First-principles data

Compound	Symmetry	System	Theory	Remark	Result
LaCuIn	P31m, trigonal	Mg atom occupying an In lattice site, 1 in 9	BEEF-vdW	-	average DOS within approximately ±0.4 eV of the Fermi level 0.727 states/eV per atom
Sc₄SbAs₃O₁₂	R3m, rhombohedral	-	HSE06	-	computed E_g 5.37 eV
Ti₃Co₂Cu₃	P-62m, hexagonal	Ag atom occupying a Cu lattice site, 1 in 9	r2SCAN+SOC	-	average DOS within approximately ±0.4 eV of the Fermi level 0.621 states/eV per atom
Hf₂ZrS₄Se₂	C2, monoclinic	freestanding sheet, 3 layers	r²SCAN	-	electron affinity (EA) 5.17 eV
scheelite-type europium(II) molybdate(001) surface	-	8.6 Å film	PBEsol	-	largest local spin magnetic moment μ_spin 6.587 Bohr magnetons
MgScZr	I4mm, tetragonal	-	PBEsol	-	C13 48.36 GPa; C33 79.15 GPa; C44 50.51 GPa; polycrystalline Poisson's ratio ν (Hill average) 0.268; speed of sound (longitudinal, polycrystalline) 5.191 km/s; isotropic aggregate V_S 2.921 km/s
Ru3Pt5	P4/mmm	(110) surface, 5.8 Å film	r²SCAN	-	vacuum work function 5.30 eV
YH₆Cu₃O₆Cl₃	P-3m1, trigonal	-	PBEsol	not the ground state	largest local spin magnetic moment μ_spin 0.640 Bohr magnetons
RhCu₂	P-3m1, trigonal	Fe atom occupying a Rh lattice site, 1 in 9	HSE06	-	substitutional energy -0.49 eV
GdNi4Si	Cmmm	-	MACE-MPA-0 (machine-learned potential)	-	G_VRH 69.30 GPa; aggregate Young's modulus Y (VRH) 180.8 GPa; polycrystalline Poisson's ratio ν (Hill average) 0.304; speed of sound (longitudinal, polycrystalline) 5.414 km/s; isotropic aggregate V_S 2.870 km/s; Debye temperature (elastic) 397.9 K
HfTiNb2Ge2	I4mm	(100) surface, 3.8 Å film	r²SCAN	-	surface energy σ 2.22 J/m²
TiPt3Si3Ge	Pm	neutral Ge-on-Si antisite (next to 5 Pt, 2 Si and 1 Ti), 32-atom cell, from the pure elements	HSE06	doubtful: it includes the strain energy of another functional's geometry	formation energy E_f 0.37 eV
Zr₃GeO₈	I-42m, tetragonal	Re atom occupying a Zr lattice site (4-fold site), 16.7% Re	r2SCAN+D3(BJ)-ATM	doubtful: differences from other cells or methods may come from unequal k-meshes, smearings or other settings	largest local spin magnetic moment μ_spin 1.663 Bohr magnetons
Bi₃InSb₂Te₉	Cm, monoclinic	freestanding sheet, 1 layer	SevenNet-0+D3(BJ) (machine-learned potential)	-	formation enthalpy -0.14 eV per atom
MgHfRhGa	F-43m, cubic	In atom occupying a Ga lattice site, 1 in 8	r²SCAN	-	substitutional energy 0.64 eV
Ta₂Nb₄As₃P₃	Cm, monoclinic	-	r²SCAN	-	a 12.09 Å; cell parameter along the b axis 3.412 Å; lattice parameter c 10.12 Å
HfNb₅B₄	P4/m, tetragonal	-	PET-OMat-S (machine-learned potential)	-	incompressibility 227 GPa
Y₃Ag₂Al(10-10) surface	P-3m1, trigonal	4.4 Å film	HSE06	-	vacuum work function 2.94 eV
Sn₆SiO₈	F-43m, cubic	-	HSE06	-	computed largest E_g near the Fermi energy 2.201 eV; computed electronic gap between occupied and empty levels 2.201 eV
β-molybdenum diboride	-	-	AM05	-	average DOS within approximately ±0.4 eV of the Fermi level 0.297 states/eV per atom
PbCd₂ZnSe₄	Cm, monoclinic	-	PBEsol	without LO-TO splitting	top zone-centre optical mode 220 cm^-1
CoCuIn3	P3m1	-	PBEsol	-	lowest optical phonon frequency at Γ (imaginary shown as negative) 104.4 cm^-1
Ta₄Mo(001) surface	I4/mmm, tetragonal	8.2 Å film	r²SCAN	-	surface energy σ 3.04 J/m²
AgTlGeF₆	P312, trigonal	O atom occupying a F lattice site, 5.56% O	PBEsol	-	M_tot per cell 1 Bohr magnetons; largest local spin magnetic moment μ_spin 0.378 Bohr magnetons